Relaxed structures from a DFT study of the etch step (*N)2(*NH)SiF + CF4(g) → (*N)2SiF2 + *NH(CF3) (CF4 breaking the Si-N back bond (to *NH)) on β-Si3N4(0001) with 6.0 F and 6.0 NH per nm²

They can include metastable forms, forms that only their symmetry keeps from distorting, and reference structures, such as a clean host or a free molecule. Many lattices were held, and may come from another functional. Learned potentials proposed many of the starting structures, and made any amorphous part.

A slab (1 C, 13 F, 27 H, 60 N and 45 Si atoms), relaxed in r2SCAN+rVV10 with the first 60 atoms held:
146
Lattice="13.1581 0 0 -6.5791 11.3953 0 0 0 25" pbc="T T F"
H 10.907 0.976 6
H 6.859 1.361 6
H 1.971 1.461 6
H 4.328 4.775 6
H 0.28 5.159 6
H 8.55 5.26 6
H -2.251 8.573 6
H 6.859 8.958 6
H 1.971 9.058 6
H 4.546 1.866 6.36
H -0.657 2.727 6.36
H 9.269 3.005 6.359
H -2.033 5.664 6.36
H 5.922 6.525 6.36
H 2.689 6.803 6.359
H 4.546 9.463 6.36
H -0.657 10.323 6.36
H -3.89 10.602 6.359
N 8.772 0 7.197
Si 10.487 0.212 7.197
Si 7.731 1.379 7.197
Si 1.52 2.207 7.197
N -0.203 2.392 7.197
N 4.609 2.426 7.197
N 8.752 2.779 7.197
N 2.193 3.798 7.197
Si 3.908 4.011 7.197
Si 1.152 5.177 7.197
Si 8.099 6.006 7.197
N -1.97 6.225 7.197
N 6.376 6.191 7.197
N 2.173 6.577 7.197
N -4.386 7.597 7.197
Si -2.672 7.809 7.197
Si 7.731 8.975 7.197
Si 1.52 9.804 7.197
N -0.203 9.989 7.197
N 4.609 10.023 7.197
N -4.406 10.375 7.197
N 4.386 0 8.649
N 10.985 1.02 8.649
N 1.97 1.372 8.649
N 6.783 1.406 8.649
Si 5.059 1.591 8.649
Si -1.152 2.42 8.649
Si 9.251 3.586 8.649
N -2.193 3.799 8.649
N 4.406 4.818 8.649
N 0.203 5.205 8.649
N 8.549 5.171 8.649
Si -1.52 5.389 8.649
Si 5.427 6.218 8.649
Si 2.672 7.384 8.649
N 4.386 7.597 8.649
N -2.173 8.617 8.649
N 1.97 8.969 8.649
N 6.782 9.003 8.649
Si 5.059 9.188 8.649
Si -1.152 10.017 8.649
Si -3.908 11.183 8.649
N 8.772 0 10.102
Si 10.488 0.202 10.091
Si 7.739 1.385 10.091
Si 1.51 2.211 10.091
N -0.218 2.386 10.103
N 4.622 2.416 10.103
N 8.755 2.794 10.103
N 2.193 3.799 10.102
Si 3.909 4.001 10.091
Si 1.16 5.184 10.092
Si 8.089 6.009 10.091
N -1.958 6.214 10.104
N 6.361 6.185 10.103
N 2.176 6.593 10.104
N -4.386 7.597 10.102
Si -2.67 7.799 10.092
Si 7.739 8.982 10.091
Si 1.51 9.808 10.092
N -0.218 9.984 10.104
N 4.622 10.013 10.104
N -4.404 10.391 10.104
N 10.948 1.03 11.534
N 1.998 1.399 11.534
N 6.792 1.37 11.534
N 4.37 4.828 11.534
N 0.214 5.169 11.535
N 8.576 5.197 11.534
N -2.209 8.626 11.535
N 1.996 8.996 11.535
N 6.792 8.966 11.534
Si 5.076 1.589 11.569
Si -1.161 2.405 11.57
Si 9.244 3.601 11.569
Si -1.502 5.386 11.57
Si 5.417 6.205 11.569
Si 2.665 7.401 11.57
Si 5.077 9.187 11.571
Si -1.163 10.003 11.57
Si -3.915 11.198 11.571
N 4.385 0 11.673
N -2.192 3.798 11.672
N 4.386 7.598 11.673
N -0.139 2.348 12.943
N 4.614 2.502 12.943
N 8.685 2.744 12.943
N 6.439 6.15 12.943
N -1.964 6.298 12.944
N 2.106 6.545 12.945
N -0.142 9.947 12.944
N 4.616 10.101 12.945
N -4.476 10.342 12.945
Si 10.462 0.231 12.978
Si 7.726 1.35 12.978
Si 1.548 2.221 12.976
Si 3.886 4.029 12.978
Si 1.148 5.15 12.98
Si 8.126 6.016 12.978
Si -2.692 7.825 12.979
Si 7.727 8.944 12.977
Si 1.544 9.814 12.979
N 8.77 -0.001 13.128
N 2.194 3.801 13.129
N -4.384 7.596 13.128
H 4.646 1.98 13.812
H -0.603 2.585 13.812
H 9.122 3.032 13.812
H -1.93 5.777 13.813
H 5.973 6.388 13.811
H 2.544 6.832 13.813
H 4.653 9.582 13.815
H -0.61 10.182 13.812
H -4.04 10.629 13.814
F 2.064 1.404 14.249
F 10.91 1.079 14.255
F 6.768 1.327 14.255
F 4.346 4.869 14.255
F 0.19 5.125 14.256
F 8.625 5.198 14.255
F -2.233 8.666 14.256
F 6.765 8.908 14.251
F 2.044 8.998 14.256
F -6.56 11.379 15.65
F -0.149 2.104 16.085
C 0.086 0.9 16.601
F 1.292 0.888 17.146
F 12.334 0.642 17.528

A slab (1 C, 13 F, 27 H, 60 N and 45 Si atoms), relaxed in r2SCAN+rVV10 with the first 60 atoms held:
146
Lattice="13.1581 0 0 -6.5791 11.3953 0 0 0 25" pbc="T T F"
H 10.907 0.976 6
H 6.859 1.361 6
H 1.971 1.461 6
H 4.328 4.775 6
H 0.28 5.159 6
H 8.55 5.26 6
H -2.251 8.573 6
H 6.859 8.958 6
H 1.971 9.058 6
H 4.546 1.866 6.36
H -0.657 2.727 6.36
H 9.269 3.005 6.359
H -2.033 5.664 6.36
H 5.922 6.525 6.36
H 2.689 6.803 6.359
H 4.546 9.463 6.36
H -0.657 10.323 6.36
H -3.89 10.602 6.359
N 8.772 0 7.197
Si 10.487 0.212 7.197
Si 7.731 1.379 7.197
Si 1.52 2.207 7.197
N -0.203 2.392 7.197
N 4.609 2.426 7.197
N 8.752 2.779 7.197
N 2.193 3.798 7.197
Si 3.908 4.011 7.197
Si 1.152 5.177 7.197
Si 8.099 6.006 7.197
N -1.97 6.225 7.197
N 6.376 6.191 7.197
N 2.173 6.577 7.197
N -4.386 7.597 7.197
Si -2.672 7.809 7.197
Si 7.731 8.975 7.197
Si 1.52 9.804 7.197
N -0.203 9.989 7.197
N 4.609 10.023 7.197
N -4.406 10.375 7.197
N 4.386 0 8.649
N 10.985 1.02 8.649
N 1.97 1.372 8.649
N 6.783 1.406 8.649
Si 5.059 1.591 8.649
Si -1.152 2.42 8.649
Si 9.251 3.586 8.649
N -2.193 3.799 8.649
N 4.406 4.818 8.649
N 0.203 5.205 8.649
N 8.549 5.171 8.649
Si -1.52 5.389 8.649
Si 5.427 6.218 8.649
Si 2.672 7.384 8.649
N 4.386 7.597 8.649
N -2.173 8.617 8.649
N 1.97 8.969 8.649
N 6.782 9.003 8.649
Si 5.059 9.188 8.649
Si -1.152 10.017 8.649
Si -3.908 11.183 8.649
Si 10.498 0.192 10.088
Si 7.742 1.378 10.085
Si 1.513 2.198 10.128
N 4.616 2.422 10.088
N 8.761 2.786 10.1
N 2.183 3.79 10.092
Si 3.9 4 10.086
Si 1.16 5.175 10.086
Si 8.08 6.007 10.092
N -1.967 6.215 10.092
N 6.357 6.175 10.104
N 2.179 6.581 10.092
N 8.765 7.592 10.1
Si -2.679 7.8 10.086
Si 7.741 8.985 10.093
Si 1.507 9.804 10.09
N -0.217 9.983 10.1
N 4.634 10.015 10.107
N -4.394 10.383 10.094
N 2.205 11.391 10.099
N -0.237 2.383 10.169
N 6.787 1.368 11.512
Si 5.077 1.601 11.55
N 4.34 4.822 11.53
N 0.208 5.17 11.538
N 8.55 5.19 11.536
Si 2.701 7.402 11.535
N -2.21 8.611 11.523
N 1.978 8.968 11.522
N 6.811 8.994 11.548
N 4.398 0.012 11.63
N 10.961 0.996 11.571
N 1.987 1.384 11.564
Si -1.252 2.406 11.599
Si 9.207 3.601 11.572
Si -1.516 5.412 11.558
Si 5.406 6.18 11.569
N 4.412 7.599 11.629
Si 5.097 9.182 11.571
Si -1.18 9.998 11.557
Si -3.894 11.187 11.56
N 10.938 3.815 11.666
N 4.658 2.523 12.918
N 8.678 2.712 12.933
Si 1.221 5.182 12.946
N -2.008 6.293 12.928
N 2.217 6.527 12.907
N -0.191 9.899 12.943
N 4.573 10.059 12.946
N -4.291 10.231 12.916
Si 10.373 0.156 12.962
Si 7.695 1.33 12.964
Si 3.824 3.991 12.964
Si 8.1 6 12.989
N 6.414 6.126 12.951
Si -2.72 7.832 12.976
Si 7.758 8.958 12.987
Si 1.487 9.761 12.966
Si 1.537 2.006 13.141
N 2.121 3.732 13.098
N 8.75 7.571 13.137
N 2.115 11.34 13.061
H -0.339 3.707 13.173
N -0.291 2.694 13.268
F 0.617 0.652 13.511
H 4.6 1.97 13.765
H 9.132 2.978 13.8
H -2.011 5.766 13.794
H 5.929 6.292 13.825
H 2.617 6.833 13.785
H 4.627 9.542 13.816
H -0.663 10.102 13.816
H -4.003 10.639 13.799
F 10.644 1.037 14.239
F 6.755 1.303 14.248
F 4.271 4.845 14.242
F 0.226 5.391 14.179
F 1.997 8.96 14.247
F 2.563 1.573 14.328
F 8.604 5.164 14.25
F -2.235 8.619 14.274
F 6.8 9.006 14.258
C -0.603 2.658 14.753
F -1.738 3.34 14.964
F -0.636 1.501 15.356
F 0.391 3.321 15.368

A slab (1 C, 13 F, 27 H, 60 N and 45 Si atoms), relaxed in r2SCAN+rVV10 with the first 60 atoms held:
146
Lattice="13.1581 0 0 -6.5791 11.3953 0 0 0 25" pbc="T T F"
H 10.907 0.976 6
H 6.859 1.361 6
H 1.971 1.461 6
H 4.328 4.775 6
H 0.28 5.159 6
H 8.55 5.26 6
H -2.251 8.573 6
H 6.859 8.958 6
H 1.971 9.058 6
H 4.546 1.866 6.36
H -0.657 2.727 6.36
H 9.269 3.005 6.359
H -2.033 5.664 6.36
H 5.922 6.525 6.36
H 2.689 6.803 6.359
H 4.546 9.463 6.36
H -0.657 10.323 6.36
H -3.89 10.602 6.359
N 8.772 0 7.197
Si 10.487 0.212 7.197
Si 7.731 1.379 7.197
Si 1.52 2.207 7.197
N -0.203 2.392 7.197
N 4.609 2.426 7.197
N 8.752 2.779 7.197
N 2.193 3.798 7.197
Si 3.908 4.011 7.197
Si 1.152 5.177 7.197
Si 8.099 6.006 7.197
N -1.97 6.225 7.197
N 6.376 6.191 7.197
N 2.173 6.577 7.197
N -4.386 7.597 7.197
Si -2.672 7.809 7.197
Si 7.731 8.975 7.197
Si 1.52 9.804 7.197
N -0.203 9.989 7.197
N 4.609 10.023 7.197
N -4.406 10.375 7.197
N 4.386 0 8.649
N 10.985 1.02 8.649
N 1.97 1.372 8.649
N 6.783 1.406 8.649
Si 5.059 1.591 8.649
Si -1.152 2.42 8.649
Si 9.251 3.586 8.649
N -2.193 3.799 8.649
N 4.406 4.818 8.649
N 0.203 5.205 8.649
N 8.549 5.171 8.649
Si -1.52 5.389 8.649
Si 5.427 6.218 8.649
Si 2.672 7.384 8.649
N 4.386 7.597 8.649
N -2.173 8.617 8.649
N 1.97 8.969 8.649
N 6.782 9.003 8.649
Si 5.059 9.188 8.649
Si -1.152 10.017 8.649
Si -3.908 11.183 8.649
Si 10.508 0.208 10.109
Si 7.741 1.368 10.08
Si 1.512 2.197 10.123
N 4.632 2.427 10.089
N 8.734 2.786 10.087
N 2.188 3.788 10.1
Si 3.902 3.999 10.079
Si 1.156 5.168 10.088
Si 8.077 6.009 10.088
N -1.956 6.236 10.086
N 6.356 6.189 10.099
N 2.176 6.573 10.088
N 8.763 7.59 10.098
Si -2.683 7.806 10.082
Si 7.733 8.974 10.09
Si 1.519 9.798 10.094
N -0.209 9.97 10.1
N 4.632 10.019 10.108
N -4.391 10.366 10.085
N 2.211 11.389 10.104
N -0.232 2.362 10.214
N 2.176 1.382 11.486
N 6.789 1.356 11.51
Si 5.085 1.59 11.541
Si 9.188 3.608 11.545
N 10.891 3.843 11.534
N 4.347 4.848 11.51
N 0.196 5.133 11.53
N 8.523 5.195 11.536
Si -1.519 5.4 11.535
Si 2.681 7.368 11.548
N -2.234 8.624 11.525
N 1.979 8.947 11.524
N 6.795 8.983 11.539
Si -3.847 11.141 11.53
N 10.959 1.009 11.601
Si 5.411 6.208 11.561
N 4.393 7.601 11.648
Si 5.079 9.187 11.574
Si -1.15 9.972 11.565
Si -1.263 2.45 11.705
N -2.146 11.378 11.658
N 4.666 2.553 12.896
N 8.682 2.712 12.918
Si 3.869 4.05 12.947
N -1.976 6.289 12.924
N 2.183 6.446 12.894
N -4.403 10.304 12.917
Si 10.372 0.166 12.995
Si 7.708 1.321 12.952
Si 1.148 5.102 12.964
Si 8.095 6.009 12.987
N 6.409 6.15 12.952
Si -2.712 7.813 12.969
Si 7.738 8.953 12.977
Si 1.504 9.743 12.967
N -0.176 9.845 12.958
N 4.587 10.07 12.957
N 2.108 11.326 13.045
Si 1.964 2 13.065
N 2.163 3.703 13.102
N 8.756 7.582 13.125
F 0.601 1.221 13.357
N -0.962 2.911 13.46
H -1.649 3.649 13.536
H 4.824 2.091 13.784
H 9.097 3.002 13.797
H -1.791 5.851 13.82
H 5.938 6.414 13.81
H 2.522 6.788 13.786
H 4.603 9.533 13.816
H -0.645 10.084 13.823
H -3.924 10.561 13.773
F 2.817 1.329 14.238
F 6.751 1.312 14.23
F 4.29 4.862 14.249
F 8.599 5.173 14.247
F 2.04 8.934 14.234
F 0.256 5.347 14.256
F -2.254 8.627 14.262
F 6.785 8.96 14.254
F 10.555 0.943 14.353
C -0.61 2.668 14.837
F 0.645 3.087 15.17
F -0.649 1.445 15.357
F -1.46 3.432 15.571

A slab (1 C, 13 F, 27 H, 60 N and 45 Si atoms), relaxed in r2SCAN+rVV10 with the first 60 atoms held:
146
Lattice="13.1581 0 0 -6.5791 11.3953 0 0 0 25" pbc="T T F"
H 10.907 0.976 6
H 6.859 1.361 6
H 1.971 1.461 6
H 4.328 4.775 6
H 0.28 5.159 6
H 8.55 5.26 6
H -2.251 8.573 6
H 6.859 8.958 6
H 1.971 9.058 6
H 4.546 1.866 6.36
H -0.657 2.727 6.36
H 9.269 3.005 6.359
H -2.033 5.664 6.36
H 5.922 6.525 6.36
H 2.689 6.803 6.359
H 4.546 9.463 6.36
H -0.657 10.323 6.36
H -3.89 10.602 6.359
N 8.772 0 7.197
Si 10.487 0.212 7.197
Si 7.731 1.379 7.197
Si 1.52 2.207 7.197
N -0.203 2.392 7.197
N 4.609 2.426 7.197
N 8.752 2.779 7.197
N 2.193 3.798 7.197
Si 3.908 4.011 7.197
Si 1.152 5.177 7.197
Si 8.099 6.006 7.197
N -1.97 6.225 7.197
N 6.376 6.191 7.197
N 2.173 6.577 7.197
N -4.386 7.597 7.197
Si -2.672 7.809 7.197
Si 7.731 8.975 7.197
Si 1.52 9.804 7.197
N -0.203 9.989 7.197
N 4.609 10.023 7.197
N -4.406 10.375 7.197
N 4.386 0 8.649
N 10.985 1.02 8.649
N 1.97 1.372 8.649
N 6.783 1.406 8.649
Si 5.059 1.591 8.649
Si -1.152 2.42 8.649
Si 9.251 3.586 8.649
N -2.193 3.799 8.649
N 4.406 4.818 8.649
N 0.203 5.205 8.649
N 8.549 5.171 8.649
Si -1.52 5.389 8.649
Si 5.427 6.218 8.649
Si 2.672 7.384 8.649
N 4.386 7.597 8.649
N -2.173 8.617 8.649
N 1.97 8.969 8.649
N 6.782 9.003 8.649
Si 5.059 9.188 8.649
Si -1.152 10.017 8.649
Si -3.908 11.183 8.649
N 8.772 0 10.103
Si 10.488 0.202 10.091
Si 7.739 1.385 10.092
Si 1.51 2.211 10.092
N -0.218 2.387 10.103
N 4.622 2.417 10.103
N 8.754 2.794 10.103
N 2.193 3.798 10.102
Si 3.91 4.001 10.092
Si 1.16 5.184 10.092
Si 8.089 6.01 10.092
N -1.959 6.213 10.103
N 6.361 6.185 10.104
N 2.177 6.592 10.103
N -4.386 7.597 10.103
Si -2.669 7.799 10.092
Si 7.739 8.983 10.092
Si 1.509 9.807 10.091
N -0.218 9.985 10.103
N 4.621 10.012 10.103
N -4.403 10.391 10.103
N 10.948 1.028 11.535
N 1.994 1.398 11.536
N 6.793 1.372 11.537
N 4.369 4.828 11.535
N 0.213 5.169 11.535
N 8.573 5.197 11.535
N -2.207 8.623 11.536
N 1.994 8.995 11.535
N 6.793 8.97 11.536
Si 5.077 1.588 11.568
Si -1.164 2.406 11.568
Si 9.243 3.603 11.568
Si -1.503 5.385 11.568
Si 5.417 6.204 11.57
Si 2.665 7.401 11.569
Si 5.077 9.186 11.57
Si -1.162 10.003 11.57
Si -3.913 11.198 11.569
N 4.387 0 11.669
N 10.964 3.798 11.668
N 4.386 7.597 11.671
N -0.144 2.355 12.942
N 4.612 2.5 12.94
N 8.689 2.745 12.943
N 6.437 6.15 12.944
N -1.968 6.293 12.942
N 2.108 6.542 12.943
N -0.142 9.95 12.945
N 4.612 10.097 12.944
N -4.466 10.339 12.943
Si 10.464 0.229 12.979
Si 7.728 1.352 12.98
Si 1.542 2.219 12.978
Si 3.885 4.027 12.978
Si 1.148 5.149 12.979
Si 8.124 6.017 12.979
Si -2.692 7.821 12.979
Si 7.73 8.949 12.979
Si 1.544 9.815 12.979
N 8.771 0 13.132
N 2.192 3.797 13.13
N -4.385 7.596 13.13
H 4.637 1.978 13.807
H -0.612 2.587 13.811
H 9.13 3.03 13.81
H -1.941 5.77 13.81
H 5.969 6.381 13.813
H 2.546 6.829 13.811
H 4.634 9.571 13.81
H -0.609 10.198 13.81
H -3.999 10.605 13.803
F 10.924 1.071 14.255
F 6.776 1.336 14.263
F 2.027 1.402 14.262
F 4.345 4.865 14.257
F 0.191 5.127 14.256
F 8.623 5.198 14.256
F -2.23 8.652 14.26
F 6.773 8.928 14.256
F 2.049 8.994 14.251
F -2.219 11.363 15.115
F 4.263 1.86 16.166
C 4.222 0.544 16.315
F 3.065 0.185 16.836
F 5.212 0.155 17.096

A slab (1 C, 13 F, 27 H, 60 N and 45 Si atoms), relaxed in r2SCAN+rVV10 with the first 60 atoms held:
146
Lattice="13.1581 0 0 -6.5791 11.3953 0 0 0 25" pbc="T T F"
H 10.907 0.976 6
H 6.859 1.361 6
H 1.971 1.461 6
H 4.328 4.775 6
H 0.28 5.159 6
H 8.55 5.26 6
H -2.251 8.573 6
H 6.859 8.958 6
H 1.971 9.058 6
H 4.546 1.866 6.36
H -0.657 2.727 6.36
H 9.269 3.005 6.359
H -2.033 5.664 6.36
H 5.922 6.525 6.36
H 2.689 6.803 6.359
H 4.546 9.463 6.36
H -0.657 10.323 6.36
H -3.89 10.602 6.359
N 8.772 0 7.197
Si 10.487 0.212 7.197
Si 7.731 1.379 7.197
Si 1.52 2.207 7.197
N -0.203 2.392 7.197
N 4.609 2.426 7.197
N 8.752 2.779 7.197
N 2.193 3.798 7.197
Si 3.908 4.011 7.197
Si 1.152 5.177 7.197
Si 8.099 6.006 7.197
N -1.97 6.225 7.197
N 6.376 6.191 7.197
N 2.173 6.577 7.197
N -4.386 7.597 7.197
Si -2.672 7.809 7.197
Si 7.731 8.975 7.197
Si 1.52 9.804 7.197
N -0.203 9.989 7.197
N 4.609 10.023 7.197
N -4.406 10.375 7.197
N 4.386 0 8.649
N 10.985 1.02 8.649
N 1.97 1.372 8.649
N 6.783 1.406 8.649
Si 5.059 1.591 8.649
Si -1.152 2.42 8.649
Si 9.251 3.586 8.649
N -2.193 3.799 8.649
N 4.406 4.818 8.649
N 0.203 5.205 8.649
N 8.549 5.171 8.649
Si -1.52 5.389 8.649
Si 5.427 6.218 8.649
Si 2.672 7.384 8.649
N 4.386 7.597 8.649
N -2.173 8.617 8.649
N 1.97 8.969 8.649
N 6.782 9.003 8.649
Si 5.059 9.188 8.649
Si -1.152 10.017 8.649
Si -3.908 11.183 8.649
N 8.772 0 10.103
Si 10.488 0.202 10.092
Si 7.739 1.385 10.092
Si 1.51 2.211 10.09
N -0.218 2.387 10.103
N 4.622 2.417 10.103
N 8.755 2.794 10.103
N 2.193 3.799 10.102
Si 3.909 4.001 10.092
Si 1.16 5.184 10.092
Si 8.089 6.009 10.092
N -1.959 6.214 10.104
N 6.361 6.184 10.103
N 2.177 6.592 10.104
N -4.386 7.596 10.102
Si -2.669 7.799 10.091
Si 7.739 8.982 10.091
Si 1.51 9.808 10.092
N -0.218 9.985 10.104
N 4.621 10.013 10.104
N -4.402 10.39 10.104
N 10.949 1.029 11.535
N 1.997 1.398 11.532
N 6.792 1.371 11.535
N 4.371 4.828 11.535
N 0.214 5.169 11.535
N 8.576 5.196 11.534
N -2.209 8.625 11.535
N 1.996 8.996 11.535
N 6.792 8.967 11.533
Si 5.076 1.589 11.57
Si -1.161 2.405 11.571
Si 9.245 3.601 11.57
Si -1.502 5.386 11.57
Si 5.417 6.205 11.569
Si 2.665 7.401 11.57
Si 5.077 9.186 11.57
Si -1.163 10.003 11.57
Si -3.915 11.198 11.571
N 4.385 0 11.674
N -2.192 3.797 11.672
N 4.386 7.597 11.672
N -0.138 2.347 12.944
N 4.613 2.501 12.943
N 8.686 2.744 12.943
N 6.439 6.15 12.943
N -1.963 6.298 12.944
N 2.106 6.545 12.944
N -0.142 9.948 12.944
N 4.616 10.1 12.945
N -4.476 10.34 12.945
Si 10.463 0.23 12.979
Si 7.727 1.351 12.979
Si 1.549 2.221 12.975
Si 3.886 4.029 12.979
Si 1.148 5.151 12.979
Si 8.126 6.015 12.978
Si -2.692 7.825 12.978
Si 7.727 8.943 12.977
Si 1.544 9.815 12.979
N 8.771 -0.001 13.128
N 2.194 3.801 13.129
N -4.384 7.595 13.128
H 4.634 1.976 13.81
H -0.601 2.589 13.813
H 9.121 3.034 13.812
H -1.931 5.777 13.813
H 5.973 6.391 13.81
H 2.543 6.833 13.813
H 4.651 9.579 13.814
H -0.61 10.182 13.812
H -4.03 10.62 13.812
F 2.071 1.403 14.244
F 6.763 8.903 14.248
F 10.914 1.075 14.257
F 6.769 1.327 14.256
F 4.346 4.871 14.255
F 0.19 5.124 14.256
F 8.625 5.197 14.255
F -2.234 8.667 14.255
F 2.044 8.998 14.256
F -6.526 11.341 15.677
F -0.099 2.073 16.083
C 0.149 0.877 16.61
F 1.37 0.87 17.122
F 12.425 0.636 17.569

A slab (1 C, 13 F, 27 H, 60 N and 45 Si atoms), relaxed in r2SCAN+rVV10 with the first 60 atoms held:
146
Lattice="13.1581 0 0 -6.5791 11.3953 0 0 0 25" pbc="T T F"
H 10.907 0.976 6
H 6.859 1.361 6
H 1.971 1.461 6
H 4.328 4.775 6
H 0.28 5.159 6
H 8.55 5.26 6
H -2.251 8.573 6
H 6.859 8.958 6
H 1.971 9.058 6
H 4.546 1.866 6.36
H -0.657 2.727 6.36
H 9.269 3.005 6.359
H -2.033 5.664 6.36
H 5.922 6.525 6.36
H 2.689 6.803 6.359
H 4.546 9.463 6.36
H -0.657 10.323 6.36
H -3.89 10.602 6.359
N 8.772 0 7.197
Si 10.487 0.212 7.197
Si 7.731 1.379 7.197
Si 1.52 2.207 7.197
N -0.203 2.392 7.197
N 4.609 2.426 7.197
N 8.752 2.779 7.197
N 2.193 3.798 7.197
Si 3.908 4.011 7.197
Si 1.152 5.177 7.197
Si 8.099 6.006 7.197
N -1.97 6.225 7.197
N 6.376 6.191 7.197
N 2.173 6.577 7.197
N -4.386 7.597 7.197
Si -2.672 7.809 7.197
Si 7.731 8.975 7.197
Si 1.52 9.804 7.197
N -0.203 9.989 7.197
N 4.609 10.023 7.197
N -4.406 10.375 7.197
N 4.386 0 8.649
N 10.985 1.02 8.649
N 1.97 1.372 8.649
N 6.783 1.406 8.649
Si 5.059 1.591 8.649
Si -1.152 2.42 8.649
Si 9.251 3.586 8.649
N -2.193 3.799 8.649
N 4.406 4.818 8.649
N 0.203 5.205 8.649
N 8.549 5.171 8.649
Si -1.52 5.389 8.649
Si 5.427 6.218 8.649
Si 2.672 7.384 8.649
N 4.386 7.597 8.649
N -2.173 8.617 8.649
N 1.97 8.969 8.649
N 6.782 9.003 8.649
Si 5.059 9.188 8.649
Si -1.152 10.017 8.649
Si -3.908 11.183 8.649
N 8.772 0 10.102
Si 10.488 0.202 10.091
Si 7.739 1.385 10.092
Si 1.51 2.211 10.091
N -0.218 2.386 10.103
N 4.621 2.416 10.104
N 8.755 2.794 10.104
N 2.193 3.799 10.103
Si 3.909 4.001 10.092
Si 1.16 5.184 10.092
Si 8.089 6.009 10.092
N -1.958 6.214 10.104
N 6.361 6.184 10.103
N 2.177 6.592 10.103
N -4.386 7.597 10.102
Si -2.669 7.799 10.092
Si 7.739 8.982 10.091
Si 1.51 9.808 10.092
N -0.218 9.984 10.104
N 4.622 10.013 10.103
N -4.404 10.392 10.104
N 10.949 1.028 11.534
N 1.993 1.399 11.536
N 6.793 1.372 11.535
N 4.37 4.827 11.536
N 0.214 5.171 11.535
N 8.574 5.197 11.535
N -2.209 8.625 11.535
N 1.995 8.995 11.535
N 6.793 8.967 11.535
Si 5.077 1.589 11.57
Si -1.163 2.406 11.568
Si 9.244 3.602 11.57
Si -1.502 5.387 11.57
Si 5.417 6.204 11.57
Si 2.666 7.401 11.569
Si 5.077 9.185 11.569
Si -1.163 10.003 11.569
Si -3.915 11.199 11.57
N 4.386 0 11.671
N -2.193 3.798 11.671
N 4.387 7.596 11.67
N -0.143 2.356 12.943
N 4.611 2.5 12.944
N 8.689 2.744 12.944
N 6.438 6.15 12.944
N -1.967 6.297 12.944
N 2.11 6.545 12.943
N -0.142 9.948 12.943
N 4.613 10.096 12.942
N -4.471 10.342 12.944
Si 10.464 0.228 12.977
Si 7.728 1.351 12.979
Si 1.543 2.22 12.979
Si 3.885 4.028 12.98
Si 1.15 5.152 12.979
Si 8.125 6.017 12.979
Si -2.693 7.825 12.979
Si 7.728 8.948 12.979
Si 1.544 9.815 12.979
N 8.772 -0.001 13.128
N 2.192 3.8 13.131
N -4.386 7.597 13.13
H 4.641 1.977 13.812
H -0.614 2.625 13.8
H 9.132 3.026 13.811
H -1.937 5.774 13.812
H 5.97 6.384 13.812
H 2.546 6.833 13.812
H 4.647 9.576 13.812
H -0.609 10.182 13.812
H -4.037 10.631 13.813
F 10.922 1.066 14.255
F 6.77 1.328 14.256
F 2.042 1.4 14.255
F 4.346 4.868 14.256
F 0.192 5.135 14.255
F 8.624 5.199 14.256
F -2.233 8.666 14.256
F 6.77 8.926 14.256
F 2.042 8.997 14.256
F -1.221 3.15 15.967
F -0.201 1.297 16.424
F 0.881 3.168 16.481
C -0.281 2.582 16.722
F -0.602 2.727 17.997
